At the RPBE on r2SCAN geometries level, Ag at an W site in a-W2N (site average) (remark: not checked against measurements; a learned potential made the glass) shows a substitution energy (against bulk Ag and bulk W) of 1.40 eV.

At the transition-state theory on r2SCAN+rVV10 level, the reaction MeSH → SMe* + H* (by S-H scission; MeSH = methanethiol) on W(110) (clean surface) (lateral cell area 1.13 nm², under 10 Pa of gas) (remark: this method missed its lab check on sticking probabilities; an upper limit; no saddle was found) shows a log10 of the reaction probability per collision (250 °C) of 0.0.

At the LC-ωPBE-D3(BJ)/SMD//B3LYP-D4 with no outer waters level, the aqueous conversion of [Ca(C2O4)(H2O)6] (dodecahedral, singlet, ligand bound by 2 carboxyl O) to [Ca(C2O4)(H2O)4] (octahedral, singlet, ligand bound by 2 carboxyl O) (balanced by liquid water; ligand, in any protonation state: oxalate) (remark: not checked against measurements) shows a standard Gibbs energy change at 25 °C of -9.7 kJ/mol.

At the r²SCAN level, N on O's site in amorphous In-Ga-Zn oxide (In:Ga:Zn = 4:2:3) (charge +1, as N bonded to an O, with O bonded to In at 2.21 Å, In at 2.34 Å, In at 2.49 Å, and N bonded to Zn at 1.92 Å, In at 2.11 Å, In at 2.25 Å) (remark: a learned potential made the glass) shows a O-N bond length of 1.503 Å, a highest harmonic wavenumber of the defect's atoms, with the host held of 788 cm-1, a Bader charge of that O of -0.88 e and a Bader charge of that N of -0.84 e.

At the LAK on r2SCAN geometries level, an H atom (neighbours Ga at 1.56 Å (which has 3 O); nearest O at 2.75 and 2.79 Å) at an O vacancy holding one H (charge +1; as H on metal; the missing O was bonded to 3 Ga; nearest metals Ga at 1.9 Å, Ga at 2.2 Å, Ga at 2.3 Å, Ga at 3.3 Å and Ga at 3.7 Å) in a-Ga2O3 (remark: such values missed their lab check, which had only other elements; a learned potential made the glass) shows a quadrupole coupling C_Q of ²H of 0.085 MHz and a field-gradient asymmetry η of 0.07.

According to BEEF-vdW on rev-vdW-DF2 geometries, an ordered monolayer of the silanetriol C12H12O3Si (O-H* + R-Si(OH)3 → O-Si(OH)2R* + H2O, R = biphenyl-4-yl) on α-quartz SiO2(0001) with 9.7 geminal silanols per nm² (4.87 molecules per nm², 2 per cell) (remark: this kind of calculation missed its lab check; such changes were mostly too negative; the silanes aren't cross-linked; includes a rearrangement of the surface) has a change in work function on coating (the step in the vacuum level, with no band bending) of -1.69 eV.

At the HSE06 + transition-state theory with a kT/h prefactor level, an O vacancy near the interface of SiO2 on Si0.75Ge0.25(001) strained to Si (0.9 Å into the Si0.75Ge0.25 from interface 1, total charge 0, reaction: Si-Si + HF → Si-F + H-Si) (remark: one path at one site in one model; not checked against measurements) shows a log10 of the zero-point-corrected reverse rate per second (at 125 °C) of -17.1 and a log10 of the zero-point-corrected reverse rate per second (at 400 °C) of -4.6.

At the RPBE//rev-vdW-DF2 level, the reaction Ru(acac)2(CO)2(g) + 18 O3(g) → Ru(s) + 12 CO2(g) + 7 H2(g) + 18 O2(g) (acac: acetylacetonate) (remark: this method missed its lab check, putting depositions too far uphill) shows an electronic reaction energy of -61.37 eV, a reaction free energy with each gas at 1 bar (200 °C) of -73.92 eV, a reaction free energy with each gas at 1 bar (300 °C) of -76.32 eV and a reaction free energy with each gas at 1 bar (400 °C) of -78.68 eV.

According to DD-RSH-CAM, boron on the indium site in InN (remark: an unsure finite-size correction; this method missed its lab check) has a transition level above valence band (+4/+3) of 0.59 eV and a transition level below conduction band (+4/+3) of 0.09 eV.

According to r2SCAN ΔSCF, a complex of a missing arsenic atom and hydrogen in an interstitial position in CuAu-I ordered In0.5Ga0.5As (In and Ga in alternate (001) planes (the real alloy is mostly random), charge 0, atom: As with 2 Ga at 2.41 to 2.49 Å and 2 In at 2.65 to 2.66 Å, 4.0 Å from the defect) (remark: such values missed their lab check; one k-point can split like atoms by about 0.3 eV) has a core-level As 3d binding-energy shift (relative to the perfect crystal) of 0.22 eV, an initial-state part of the As 3d shift (relative to the perfect crystal) of 0.24 eV and a final-state (screening) part of the As 3d shift (relative to the perfect crystal) of -0.02 eV.

According to r2SCAN ΔSCF on HSE06 geometries, a C atom (bonded to 3 Si at 1.78 to 1.79 Å; 0.0 Å from the defect's centre; 0.8 Å into the 4H-SiC from the interface at the C face (000-1) of 4H-SiC) at a C dangling bond (backed by three Si) (charge -1; 0.8 Å into the 4H-SiC from the interface at the C face (000-1) of 4H-SiC) in a stack of 4H-SiC with SiO2 films on its polar faces (model 2) (remark: atoms' shifts narrowly missed their lab check; one small model of the interface) has a core-level C 1s binding-energy shift (relative to the same atom without the defect) of -2.43 eV.

According to PBEsol ΔSCF on HSE06 geometries, an O atom (bonded to 4 Zn at 1.93 to 2.28 Å; 1.4 Å into the amorphous InGaZn4O7 from the interface) in a stack of amorphous Al2O3 on an amorphous InGaZn4O7 substrate (remark: atoms' shifts narrowly missed their lab check; one small model of the interface) has a core-level O 1s binding-energy shift (relative to the mean line inside the amorphous InGaZn4O7) of -0.34 eV, an initial-state part of the O 1s shift (relative to the mean line inside the amorphous InGaZn4O7) of -0.44 eV and a final-state (screening) part of the O 1s shift (relative to the mean line inside the amorphous InGaZn4O7) of 0.10 eV.

According to ωB97M-V/SMD//B3LYP-D4 with no outer waters, [Co(C3H4N2)(OH)(H2O)4]+ (solvent: water) (octahedral, quartet, ligand bound by 1 ring N, protonated at ring N; ligand, in any protonation state: imidazole) has a Wiberg bond order from Co to the ligand's ring N of 0.21, a Wiberg bond order from Co to hydroxide of 0.33, a lowest Wiberg bond order from Co to water of 0.12 and a highest Wiberg bond order from Co to water of 0.13.

At the DD-RSH-CAM level, potassium on the carbon site in 4H-SiC in P63mc, No. 186 (lattice site of multiplicity 2 and Wyckoff letter b, bonded to 4 Si, bond lengths averaging 1.88 Å) shows a distance from the K atom to its nearest neighbour, Si (charge +2) of 2.62 Å, a displacement of the K atom from the lattice site (charge +2) of 0.05 Å, a distance from the K atom to its nearest neighbour, Si (charge +1) of 2.65 Å, a displacement of the K atom from the lattice site (charge +1) of 0.02 Å, a distance from the K atom to its nearest neighbour, Si (charge 0) of 2.67 Å and a displacement of the K atom from the lattice site (charge 0) of 0.02 Å.

According to TASK, H_i near the a-Al2O3/a-InGa3Zn2O8 interface (0.1 Å inside a-InGa3Zn2O8 from interface 2, coordinated by 1 O (q = +1) or by 1 Ga and 1 In (q = -1)) (remark: one site in one model; shallow levels aren't counted; includes a wider rearrangement of the stack) has a stable charge across the gap of amorphous InGa3Zn2O8 of 1 e.

At the r²SCAN level, a complex of oxygen on the nitrogen site and phosphorus on the nitrogen site in GaN (in the q = +1 charge state) (remark: such values missed their lab check) shows an initial-state N 1s binding-energy shift from the perfect crystal (mean over 2 atoms 3.5 Å from the defect's centre) of 0.52 eV, an initial-state N 1s binding-energy shift from the perfect crystal (one atom 3.9 Å from the defect's centre) of 0.54 eV, an initial-state N 1s binding-energy shift from the perfect crystal (mean over 2 atoms 4.2 Å from the defect's centre) of 0.46 eV and an initial-state N 1s binding-energy shift from the perfect crystal (mean over 2 atoms 4.5 Å from the defect's centre) of 0.46 eV.

At the rev-vdW-DF2 level, the reaction SiH3Cl* → SiH3* + Cl* on Ni/Si-terminated NiSi(010) (axes b < a < c) (remark: this method missed its lab check) shows an activation barrier from the adsorbed reactant of 0.23 eV and an energy of the transition state relative to the gas-phase reactant of -0.73 eV.

At the PBE0-D3(BJ)//ωB97X-D3(BJ) level, the gas-phase dissociative ionization e⁻ + InMe2(OSiH3) → InMe2⁺ + SiH3O + 2 e⁻ (remark: not checked against measurements) shows a thermochemical threshold energy at 0 K of 9.92 eV.

At the a collision-limit estimate on ωB97M(2)//PBE0-D3(BJ) level, the gas-phase reaction SnF4(py) → SnF4 + pyridine (py: pyridine) (remark: not checked against measurements) shows a log10 of an upper bound on the high-pressure rate constant in s⁻¹ (200 °C) of 4.0, a log10 of an upper bound on the high-pressure rate constant in s⁻¹ (300 °C) of 6.5 and a log10 of an upper bound on the high-pressure rate constant in s⁻¹ (400 °C) of 8.2.

At the RPBE on rescaled r2SCAN geometries (VASP) level, Pt_Au at the (111) intrinsic stacking fault in Au in Fm-3m, No. 225 (with respect to the same site in the bulk) (remark: not checked against measurements) shows a site energy (1.2 Å from the fault's middle, in hexagonal stacking) of 0.050 eV, a site energy (3.6 Å from the fault's middle, in cubic stacking) of 0.021 eV and a site energy (6.0 Å from the fault's middle, in cubic stacking) of 0.003 eV.

According to HSE06+rVV10 on r2SCAN+rVV10 geometries, one Pt atom on free-standing monolayer 1T-PtS2 with one S vacancy in the upper face (remark: not checked against measurements) has a barrier to pass through the sheet from where it lands (from above) of 3.98 eV and a barrier to pass through the sheet from where it lands (from below) of 1.92 eV.

At the ωB97X-D3(BJ) level, the product complex of the gas-phase ligand exchange MoF5 + SiH2Cl2 → MoClF4 + SiH2ClF (doublet) shows a Mo-F distance (bond that the reaction breaks) of 2.30 Å, a Mo-F Mayer bond order (bond that the reaction breaks) of 0.18, a Si-Cl distance (bond that the reaction breaks) of 3.28 Å, a Si-Cl Mayer bond order (bond that the reaction breaks) of 0.06, a Mo-Cl distance (bond that the reaction forms) of 2.32 Å and a Mo-Cl Mayer bond order (bond that the reaction forms) of 1.03.

According to GGA-PBEsol, Ta migration by the vacancy mechanism in fluorite-type CoSi2 in Fm-3m (path: the lowest for long-range travel, on Co's site, paired with a vacancy of Co) (remark: not checked against measurements) has a migration barrier of 2.60 eV, a migration volume (positive if pressure raises the barrier) of 5.2 Å³, a slope of the migration barrier with tensile biaxial strain in the (001) plane (minimum over orientations) of -221 meV/%, a slope of the migration barrier with tensile biaxial strain in the (001) plane (maximum over orientations) of 123 meV/%, a slope of the migration barrier with tensile strain under uniaxial stress along [100] (minimum over orientations) of -122 meV/% and a slope of the migration barrier with tensile strain under uniaxial stress along [100] (maximum over orientations) of 91 meV/%.

At the ωB97M-V//ωB97X-D3(BJ) level, the gas-phase reaction e + Si3Cl8 → SiCl3SiCl2SiCl2⁺ + Cl + 2e with rearrangement of the fragment ion (parent molecule: octachlorotrisilane) (remark: not checked against measurements) shows a thermochemical threshold energy at 0 K of 11.47 eV.

According to r²SCAN, Ar_i diffusion in Al2Cu in I4/mcm, No. 140 (at the highest saddle for diffusion along [001], Ar next to 8 Al, host Al displaced off the lattice sites) has a Bader charge of Ar of -0.38 e and a Bader volume of Ar of 17.1 Å³.

According to r2SCAN-D4//ωB97X-D3(BJ), the gas-phase dissociative ionization e⁻ + SnH3(OSiMe3) → SnH3⁺ + OSiMe3 + 2 e⁻ (remark: not checked against measurements) has a thermochemical threshold energy at 0 K of 11.56 eV.

At the LAK ΔSCF on r2SCAN geometries level, an In atom (with a share of the trapped electrons; neighbours O at 2.12, 2.14, 2.17 and 2.22 Å; nearest metal Ga at 2.75 Å; 3.86 Å from the defect) at interstitial H (charge -1; as a hydroxyl; nearest metals Ga at 2.5 Å, Ga at 2.7 Å, In at 2.8 Å, In at 3.0 Å and Ga at 3.2 Å) in amorphous multicomponent oxide with In, Ga and Zn cations in a mole ratio of 2:3:1 (remark: not checked against measurements; a learned potential made the glass; it may ionize in a larger cell; metals trap two of the electrons, and in HSE06 such forms are almost never as stable as charge +1; without the cell's charged background, about 0.2 eV higher per unit of positive charge) shows a core-level In 3d binding-energy shift (relative to its element's mean in the defect-free film) of -0.39 eV.

At the r2SCAN+rVV10 level, the reaction 1/2 N2(g) → N(surface) on clean NiAl(110) surface after uptake of 17.3 N atoms/nm² (0.92 nm² slab cell) (remark: this method missed its lab check; a rebuilt layer, which a real surface needn't reach) shows a mean reaction energy (from zero up to this coverage) of -0.59 eV and a mean reaction energy (from 13.0 per nm² up to this coverage) of -0.42 eV.

At the r2SCAN+rVV10 level, the reaction Bi (adatom) + As (top layer) → Bi (top layer) + As (adatom) (an adatom's exchange into the top layer) on clean GaAs(110) (1.35 nm² cell) (remark: not checked against measurements; a lower path may exist) shows an activation barrier of 1.57 eV and a reverse barrier of 0.72 eV.

According to PBE0-D3(BJ)//ωB97X-D3(BJ), gaseous HfCl(NH2)3 (name: triamidochlorohafnium) (remark: not checked against measurements; the ion is at best metastable; a dipole-bound anion wouldn't show in this basis) has an adiabatic electron affinity of -0.37 eV.

At the a collision-limit estimate on PBE0-D3(BJ) level, the gas-phase reaction Ti(vinyl)(OMe)3 → Ti(OMe)3 + vinyl (remark: not checked against measurements) shows a log10 of an upper bound on the high-pressure rate constant in s⁻¹ (200 °C) of -8.4, a log10 of an upper bound on the high-pressure rate constant in s⁻¹ (300 °C) of -3.3 and a log10 of an upper bound on the high-pressure rate constant in s⁻¹ (400 °C) of 0.3.

At the detailed balance with unit sticking on r2SCAN+rVV10//rev-vdW-DF2 level, SiH2I2 adsorbed on Si-terminated TiSi2(111) (Strukturbericht C54) (remark: the same calculation in rev-vdW-DF2 missed its lab check on binding energies; a pose with a barely broken bond is lower; some starts fell apart, so it may be short-lived) shows a log10 of the desorption rate constant in s⁻¹ (200 °C) of 12.0, a log10 of the desorption rate constant in s⁻¹ (300 °C) of 12.7 and a log10 of the desorption rate constant in s⁻¹ (400 °C) of 13.2.